{"formula": "Re2Zn2O9", "sg": "C2/m", "xc": "hybrid DFT (HSE06)", "calculated least direct gap [eV]": 2.89, "calculated band gap with spin-orbit coupling [eV]": 2.86}